Calculated properties

a Ge dangling bond (backed by three O) with added O near the interface of GeO2 on Ge(001) (3.6 Å into the amorphous GeO2 from interface 2) was studied in r2SCAN (remark: one site in one model; a nearby site is lower; a lower state of another sort isn't counted; the site was built around H, so may be tight; a lower structure may be missing; the passivant also bonds to other atoms; its rebonding leaves an atom further out short of a bond; not checked against measurements), where its binding energy (positive if bound) relative to a free O atom (charge 0 before and after) equals 5.37 eV, its binding energy (positive if bound) relative to a free O atom (Fermi level at mid-gap of Ge) equals 5.37 eV and its binding energy (positive if bound) relative to a free O atom (Fermi level at the CBM of Ge) equals 5.41 eV.